According to r2SCAN+rVV10, a substrate-free GeO₂ film (tetragonal rutile, P42/mnm) with (110) orientation and 4 layers of cations (2×1 cell, with 1 NH3 taken up on each face per 36 Å² cell) (remark: not checked against measurements) has a surface stress σs parallel to the 5.75 Å side of the cell (+ tensile, − compressive) of 2.94 N/m, a surface stress f⊥ (perpendicular to the 5.75 Å cell edge, positive for tension) of -1.06 N/m and a shear surface stress abs(f12) (axis 1 along the 5.75 Å lattice vector) of 0.00 N/m.